DFT results

At the r2SCAN+rVV10 level, Al:ZrO₂ in the antipolar Pbca phase, 6.25 cation% Al, with compensating V_O on 1.56% of O sites (on a (001) polar-phase template at +3% epitaxial strain, in its own energetically favored orientation, one Zr₃₀Al₂O₆₃ quasirandom configuration) shows an average Bader charge per Al atom of 2.58 e, an average Bader charge per Zr atom of 2.68 e and an average Bader charge per O atom of -1.36 e.

According to r²SCAN, a Ga atom (bonded to 4 O; 3.65 Å from the defect) at an O vacancy (charge 0; the missing O was bonded to 2 Ga and 1 Zn; nearest metals Zn at 1.4 Å, Ga at 1.7 Å, Ga at 2.8 Å, Ga at 3.6 Å and In at 3.7 Å) in amorphous InGaZnO₄ with a low mass density of 5.24 g cm⁻³ (remark: not checked against measurements; a learned potential made the glass; with the core hole its sign may differ) has an initial-state Ga 1s core-level shift (CLS) from the mean Ga binding energy in the defect-free film of -0.51 eV and an initial-state Ga 1s core-level shift (CLS) from the same atom's binding energy in the pristine structure of -0.45 eV.

At the transition-state theory on r2SCAN+rVV10 with PBEsol's prefactor level, a single Mo adatom on Ru(0001) with 0.25 ML Ag substituted into the top layer (remark: not checked against measurements; the slab's magnetism may be an artefact; the added element's arrangement is assumed; the prefactor is assumed, and may be tenfold off) shows a single-path rate of place exchange between adatom and surface atom at 25 °C of 6.3e-24 s⁻¹, a single-path rate of place exchange between adatom and surface atom at 100 °C of 9.5e-17 s⁻¹, a single-path rate of place exchange between adatom and surface atom at 250 °C of 1.4e-08 s⁻¹ and a single-path rate of place exchange between adatom and surface atom at 400 °C of 0.00049 s⁻¹.

At the LC-ωPBE-D3(BJ)/SMD//B3LYP-D4 level, the OH⁻-induced splitting of the Si–N bond of the water-solvated silicon nitride cluster Si(OH)₃-NHSiF₃ (3 additional explicit H₂O, etchant at 1 mol L⁻¹, associative reaction path) (remark: this method missed its lab check) shows a Gibbs free energy of the reactant complex relative to the separated reactants at 25 °C of -17.7 kJ/mol, a G(TS1) − G(separated reactants) for Si–O bond formation with H transfer at 25 °C of 43.8 kJ/mol, a free-energy difference at 25 °C (first intermediate, an adduct, minus separated reactants) of 11.9 kJ/mol, a ΔG‡(TS2, H transfer) measured from the separated reactants at 25 °C of 60.3 kJ/mol, a G(INT2, adduct) − G(separated reactants) at 25 °C of 61.0 kJ/mol and a Gibbs free energy of TS3 (Si-N bond cleavage) relative to the separated reactants at 25 °C of 66.2 kJ/mol.

According to ωB97M-V/SMD//B3LYP-D4, aqueous Ge-Si scission with F⁻ as the etching species (Ge(SiH₃)(OH)₂-SiH₃ cluster for SiGe) (1 further explicit water, etchant at 1 mol/L, associative path) (remark: this method missed its lab check; with so few waters the separated reactants lie too high, so the etchant seems too reactive) has a relative free energy of the product complex (PC) at 25 °C, with the sum of the isolated reactants set to zero of -7.5 kJ/mol.

According to a collision-limit estimate on PBE0-D3(BJ), the gas-phase reaction [MoCl5]2 → 2 MoCl5 (remark: not checked against measurements; a ground state's spin is unsure; at the collision or kT/h limit) has a log10 of an upper bound on the high-pressure rate constant in s⁻¹ at 200 °C of 13.0 and a log10 of an upper bound on the high-pressure rate constant in s⁻¹ at 300 °C of 13.1.

At the HSE level, Ti on Hf's site in HfO2 [Pca21] (in its lowest form at each charge) (remark: not checked against measurements) shows a relaxation volume (charge state -1, electron reservoir at the VBM) of -1.1 Å³ and a relaxation volume for q = -1, EF at the CBM of -2.5 Å³.

According to r2SCAN+rVV10, Er-doped, O-deficient tetragonal Hf₀.₅Zr₀.₅O₂ (P42/nmc) with Er on 6.25% of cation sites and compensating vacancies on 1.56% of O sites (on a (111) polar-phase template at 0% epitaxial strain, in its own energetically favored orientation, one Hf₁₅Zr₁₅Er₂O₆₃ quasirandom configuration) (remark: not checked against measurements; 4f levels left out) has a calculated energy gap (counting any defect levels) of 4.66 eV.

At the harmonic transition-state theory on RPBE//rev-vdW-DF2 level, the reaction acac* → CH3C(CH)O* + CH3CO* on Ni/Si-terminated NiSi(111) (acac: acetylacetonate) (remark: the barrier may be too low, as DFT didn't follow the whole path) shows a log10 kf(200 °C) in s⁻¹ of 7.2, a log10 kf(300 °C) in s⁻¹ of 8.3, a log10 kf(400 °C) in s⁻¹ of 9.0 and a log₁₀(k_−1/s⁻¹), reverse step, per site with θ = 1 for each reacting adsorbate, T = 300 °C of 1.4.

At the r²SCAN level, the fcc Rh(111) / 2 atomic planes of rock-salt TiN(001) / fcc Rh(111) junction (listed from the bottom up, matched at 16:11:16 surface cells, strained by up to 1.6%, each crystal's close-packed rows turned from the last one's by 4° then 4°, the two leads aligned) (remark: this method missed its lab check; an idealized interface; it has moments that may be an artifact) shows a Wa of the upper Rh/TiN interface of 2.02 J m⁻².

At the r2SCAN+rVV10 level, Ba-doped polar orthorhombic ZrO₂ (Pca2₁) with Ba on 3.12% of cation sites and charge-compensating vacancies on 1.56% of O sites ((001) film under +2% biaxial strain, one quasirandom Zr₃₁BaO₆₃ supercell, lowest of the unconstrained polarization-reversal paths found, 32 f.u. reversed) shows a volume per cation site at the transition state of 35.42 Å³ and a calculated energy gap (at the transition state) of 4.02 eV.

At the HSE06 + Boltzmann transport with a constant mean free path level, intermetallic YZnGa [#194] (r2SCAN-relaxed structure) (remark: the same calculation in r2SCAN missed its lab check) shows a 1/(e·abs(mean RH)) at 295 K of 14.4 ×10²² cm⁻³ and a μH/λ at 295 K (mean free path λ in nm) of 0.203 cm²/Vs.

At the r2SCAN+rVV10 level, the reaction Si-N + HF → Si-F + H-N of one molecule with one Si-N bond in Si₄O₅N₂ glass (reaction at one 1.84 Å bond selected for a low product state, where the attacked Si has 3 O and 1 N ligands and the departing N binds 3 Si at 110° and 142° to that bond) (remark: a learned potential made the glass; rough, as the saddle's unstable mode wasn't resolved) shows a zero-point energy correction to the transition-state energy relative to the free gas and the empty glass of 0.02 eV.

According to binary-encounter-Bethe (BEB) theory on Hartree-Fock orbitals with an ωB97M-V threshold, gaseous Ga(NEt2) (name: (diethylamido)gallium) (remark: not checked against measurements) has a Maxwellian EII rate coefficient at kT_e = 2 eV of 8.7e-16 m³/s, a Maxwellian EII rate coefficient at kT_e = 3 eV of 5.1e-15 m³/s, a Maxwellian EII rate coefficient at kT_e = 5 eV of 2.6e-14 m³/s and a Maxwellian EII rate coefficient at kT_e = 10 eV of 1.2e-13 m³/s.

According to optB88-vdW//rev-vdW-DF2, Cl transfer from adsorbed MoOCl₄ to the Mo/Si-terminated tetragonal MoSi₂(110) surface to give MoOCl₃* and Cl* (remark: the same calculation in rev-vdW-DF2 missed its lab check; it probably has a faster way to split) has an intrinsic activation energy of the surface step, from the adsorbed reactant of 0.11 eV and a transition-state energy referenced to the vapor-phase reactant of -4.83 eV.

According to transition-state theory on ωB97M-V//r2SCAN+rVV10, the reaction Ru(tmm)(CO)3 → Ru(tmm)(CO)2* + CO (Ru(tmm)(CO)3 = tricarbonyl(trimethylenemethane)ruthenium) at a full inhibitor layer of benzotriazole (bound by benzotriazole + OH* → C6H4N3* + H2O; 2.1 per nm²) on amorphous SiO₂ with 4.1×10¹⁴ OH/cm² (surface cell area 1.45 nm², p = 10 Pa) (remark: not checked against measurements; an unconfirmed saddle; one patch of a glass that a learned potential made; the slab has a lower form; with estimated vibrations) has a common logarithm of the net per-site reaction rate in s⁻¹ at 150 °C, competition from other reactions ignored of -15.9, a common logarithm of the net per-site reaction rate in s⁻¹ at 250 °C, competition from other reactions ignored of -13.2 and a common logarithm of the net per-site reaction rate in s⁻¹ at 350 °C, competition from other reactions ignored of -11.4.

At the r2SCAN ΔSCF on r2SCAN+rVV10 geometries level, a Hf atom (in F5H5HfN3W; bonded to 3 N and F, and to 3 N of the surface) of the adsorbed product of the step Hf-N-H* + WF6 → Hf-N-WF5* + HF (earlier: HfCl4 binds at N-H and loses Cl as HCl, then NH3 replaces the grafted group's Cl with NH2, releasing HCl (three times)) on Si₃N₄(0001) (β phase, NH₂: 6.0 nm⁻², NH: 6.0 nm⁻²) (coverage 0.67 × 10¹⁴ cm⁻²) (remark: not checked against measurements; the product may have lower forms; less sure for a transition metal in a compound) shows a Hf 4f7/2 chemical shift referenced to the hafnium atom bonded to 4 Cl in the free HfCl₄ molecule of -4.40 eV, an initial-state contribution to the Hf 4f7/2 core-level shift relative to Hf bonded to 4 Cl in gas-phase HfCl₄ of -3.17 eV and a final-state relaxation contribution to the Hf 4f7/2 chemical shift from hafnium bonded to 4 chlorine atoms in the free HfCl₄ molecule of -1.23 eV.

According to ωB97M-V/SMD//B3LYP-D4, the GeH(GeH₃)₂-GeH₃ + HF reaction in water (Ge-Ge cleavage, Ge cluster model) (explicit solvation by 3 extra waters, 1 molar etchant, direct channel, not via an adduct) (remark: this method missed its lab check) has an electronic energy of the pre-reaction complex with respect to the separated reactants of -25.6 kJ/mol, an electronic energy of the transition state relative to the separated reactants (Ge-F forms, Ge-Ge breaks and 4 H transfers) of 121.6 kJ/mol and an electronic energy ΔE of the product complex referenced to the free reactants of -3.3 kJ/mol.

At the PBE0-D3(BJ)//ωB97X-D3(BJ) level, dissociative ionization of gaseous Te(OH) by electron impact yielding Te⁺ + OH + 2 e⁻ (remark: not checked against measurements) shows a thermodynamic threshold energy at 0 K of 11.58 eV.

According to rev-vdW-DF2, the bond scission of adsorbed CCHCHCO that gives CCCHCO* and H* on molybdenum (110) (remark: not checked against measurements) has a reaction energy at infinite separation of the adsorbed species of 0.06 eV.

According to r2SCAN+rVV10, Ca:HfO₂ in the antipolar Pbca phase, 3.12 cation% Ca, with compensating V_O on 1.56% of O sites (no applied stress, one SQS realization with cell contents Hf₃₁CaO₆₃) (remark: not checked against measurements) has a shortest edge length of the pseudo-cubic unit cell of 4.995 Å, an intermediate pseudocubic lattice constant of 5.069 Å and a longest pseudocubic lattice parameter of 5.226 Å.

At the LAK on r2SCAN geometries level, an O atom (bonded to 2 In and 1 Zn; to 3 In and 1 Zn without the defect; 2.69 Å from the defect) at interstitial H (charge -1; as a hydroxyl; nearest metals Zn at 2.3 Å, Zn at 2.5 Å, Zn at 2.7 Å, In at 2.7 Å and In at 2.8 Å) in amorphous In-Ga-Zn oxide (In:Ga:Zn = 4:2:3) (remark: such values missed their lab check; a learned potential made the glass; it may ionize in a larger cell; metals trap two of the electrons, and in HSE06 such forms are almost never as stable as charge +1) shows a nuclear quadrupole coupling constant C_Q of ¹⁷O of 2.26 MHz.

At the HSE level, Ni substituting for Ga in alpha-GaN (charge -1, spin 1, about C1 symmetry, nucleus: Ga with 4 N at 1.90 to 1.96 Å, 3.15 Å from the atom with the most spin) shows a CQ(⁶⁹Ga) of -12.2 MHz, a η_EFG of 0.22, a N↑ − N↓ in the atom's Voronoi cell of 0.004 electrons, a net s-electron spin within the atom's projector augmented-wave sphere of 0.001 electrons, a spin-up minus spin-down p occupation in the atom's PAW sphere of 0.002 electrons and a d-orbital spin population in the atom's PAW sphere of 0.001 electrons.

According to HSE, Si-doped t-ZrO₂ (P42/nmc) with 6.25% cation substitution and 1.56% of O sites vacant, the vacancies left uncompensated (no applied stress, one SQS realization with cell contents Zr₃₀Si₂O₆₃) (remark: not checked against measurements; the tetragonal cell is distorted, and is tetragonal only on average) has a shortest edge length of the pseudo-cubic unit cell of 5.059 Å, an intermediate pseudocubic lattice constant of 5.062 Å and a longest pseudocubic lattice parameter of 5.209 Å.